Calculated properties

Crystal; Symmetry; System; Theory; Remark; Result
triclinic Bi4Sb2Se4S2Te3; No. 2; -; DFT (r2SCAN); doubtful; harmonic average of the effective mass of holes over crystal directions 1.078 m_0
orthorhombic Ta5W; No. 65; neutral Ta_W, Ta-rich limit, 24-atom supercell; TM; doubtful: it includes the strain energy of another functional's geometry; defect formation energy 0.03 eV